Calculated properties

vacuum-separated ZrO2 (-111) slab containing 6 cation layers and constructed from the monoclinic structure (space group P21/c), clean surfaces, 2 Ga substituting for Zr and 1 O vacancy per 44 Å² cell, dopants in the central layers by LDA on r2SCAN+rVV10 geometries (remark: not checked against measurements) -> ΔE_sol per Ga, β-Ga2O3 → m-ZrO2 1.314 eV per Ga, magnitude of the change in the vacuum-level step ΔE_vac due to doping 0.08 eV